Calculations on the CF₃C(O)₂CHC(CF₃)O* fragmentation step giving CHC(CF₃)O* + CF₃C(O)O* on an Ir(111) slab with r²SCAN+rVV10//rev-vdW-DF2 (remark: not checked against measurements) yield a reaction energy (each species adsorbed separately) of -0.89 eV.
Calculations on an unsupported (101) thin film of I41/amd anatase TiO₂ with a thickness of 4 metal-atom layers (2 added O per 39 Å² on each face, bound as peroxide, 2×1 supercell) with one-shot HSE06 on r²SCAN+rVV10 orbitals and geometries (remark: not checked against measurements) yield a surface energy (mean of both faces, relative to the crystal and free O2 at 0 K) of 1.38 J/m2, an energy change from the bare film (per O added as a peroxide, taking up O2, negative if favorable) of 0.973 eV and a change in ionisation energy from the bare film (from the bulk band edge, mean of both faces) of -0.07 eV.
Calculations on the Ir interstitial (Irᵢ) in wurtzite GaN in P6₃mc (spin magnetic moments of 1 and 0 μB in charge states +2 and +1, respectively) with DFT-r2SCAN (remark: one charge is never the lowest (negative U); this method missed its lab check) yield a transition level above valence band (+2/+1) of 0.49 eV and a transition level below conduction band (+2/+1) of 1.87 eV.
Calculations on a Sn atom (bonded to 4 I) of gaseous tin tetraiodide (SnI4) (isolated-molecule calculation) with r²SCAN ΔSCF on r²SCAN+rVV10 geometries (remark: its calibration, in a metal, may not carry over) yield a core-level Sn 3d5/2 binding energy (from the vacuum level, calibrated to one measured line) of 493.88 eV.
Calculations on an ordered monolayer of the phosphonic acid C7H9O3P (R-PO(OH)2 → RPO3H* + H*, R = benzyl, H* on a surface anion) on bare wurtzite ZnO(10-10) (2.39 × 10¹⁴ molecules/cm², 2 per cell) with optB88-vdW on rev-vdW-DF2 geometries (remark: not checked against measurements; protons moved, so the layer isn't quite the equation's product) yield a reaction energy per molecule (from the uncoated surface and the gas, negative if favourable) of -4.18 eV.
Calculations on an N atom (bonded to 2 H and C, and to Mo of the surface) of intact adsorbed BuNH2 on bare Mo(110) surface (surface concentration Γ = 0.89 nm⁻²) with RPBE ΔSCF on r²SCAN+rVV10 geometries (remark: its lab check passed, but had no case like this) yield a core-level N 1s binding energy (from the Fermi level, calibrated to one measured line) of 399.97 eV.
Calculations on the gas-phase reaction cyclo[C(CH3)CH2CH2CHCHCH] → cyclo[C(CH3)CH2CHCHCHCH] + H with ωB97M-V//PBE0-D3(BJ) yield a reaction enthalpy at 298 K of 311.6 kJ/mol.
Calculations on the gas-phase reaction [Y(tBu)3]2 → 2 Y(tBu)3 with a collision-limit estimate on PBE0-D3(BJ) (remark: not checked against measurements) yield a log10 of an upper bound on the high-pressure rate constant in s⁻¹ (200 °C) of 2.1, a log10 of an upper bound on the high-pressure rate constant in s⁻¹ (300 °C) of 5.4 and a log10 of an upper bound on the high-pressure rate constant in s⁻¹ (400 °C) of 7.8.
Calculations on the reaction O-H* + Hf(NMe2)4 → O-Hf(NMe2)3* + HNMe2 (Hf(NMe2)4 = tetrakis(dimethylamido)hafnium) at a full inhibitor layer of 1,2,4-triazole (bound by triazole + OH* → C2H2N3* + H2O; 3.4 per nm²) on amorphous SiO₂ with 4.1 OH/nm² (1.45 nm² surface unit cell) with ωB97M-V//r²SCAN+rVV10 (remark: not checked against measurements; one patch of a glass that a learned potential made; other bonds change too; the slab has a lower form) yield a reaction energy (from the separated reactants to the adsorbed products) of -2.31 eV and a reaction energy (from the separated reactants to the separated products) of -1.81 eV.
Calculations on 0.25 ML Rh/fcc Rh(100) with random lattice-site occupation (averaged over 2 configurations, surface cell area 116 Å²) with DFT-r2SCAN (remark: not checked against measurements) yield a fraction of reflected electrons that keep their in-plane wavevector of 0.41 and a fraction of electrons reflected into another band of 0.42.
With ωB97M-V//ωB97X-D3(BJ), we obtain for gaseous Nb(O)Me⁺ (cation of: methyloxoniobium) a ground-state spin multiplicity of 2.
Calculations on an O atom (bonded to 1 Si at 1.64 Å and 2 Al at 1.82 to 1.95 Å; bonded to the added Si; 3.9 Å into the amorphous Al2O3 from the electrode's outer plane) at Si on Al's site (2.9 Å into the amorphous Al2O3 from the electrode's outer plane) in a stack of amorphous Al2O3 between Mo(110) electrodes with 6.2 more O per nm² with PBEsol ΔSCF on r²SCAN geometries (remark: atoms' shifts narrowly missed their lab check; one small model of the interface; the stack has a lower, rebuilt form; includes a wider rearrangement of the stack; the oxide's binding energies are probably too high) yield a core-level O 1s binding energy (from the Fermi level, calibrated to one measured line) of 533.53 eV.
With HISS, we obtain for the Sb–Cl complex (Sb_Si–Clᵢ) in diamond cubic Si in Fd-3m (spin-polarized, total moment 1 μB at charge state +1 and 0 μB at charge state 0, not the lowest-energy structure but a metastable one at charge state 0) (remark: one charge is never the lowest (negative U); the pair isn't bound at some charges; such values missed their lab check) a relaxation energy (charge +1, from the geometry of charge 0) of 0.29 eV and a relaxation energy (charge 0, from the geometry of charge +1) of 0.28 eV.
Calculations on SiH₃Cl* → SiH₂Cl* + H* on O-precovered, Si-terminated tetragonal MoSi₂(112) (12.1 O/nm²) (1.24 nm² surface supercell) with harmonic transition-state theory on rev-vdW-DF2 (remark: this method missed its lab check on clean surfaces' barriers; the layer has a lower arrangement that the search missed; the surface itself rearranges; may include a further rebuilding of the surface) yield a log10 of the reaction probability per collision from the gas (300 °C, if the layer doesn't block it) of -10.6.
Calculations on a Sb-vacancy complex (Sb_Ge–Va_Ge) in diamond-cubic Ge in Fd-3m (spin magnetic moments of 2 and 1 μB in charge states -1 and -2, respectively) with HISS (remark: the spin is unsure; such barriers missed their lab check, and real ones can be far lower) yield a Marcus capture barrier (electron capture at charge -1) of 0.21 eV and a Marcus capture barrier (hole capture at charge -2) of 0.41 eV.
Calculations on gaseous CHF2OCH3 (name: difluoromethyl methyl ether) with r²SCAN-D4//ωB97X-D3(BJ) (remark: this method's mean absolute error is over its lab check's limit) yield a vertical ionization energy of 11.38 eV.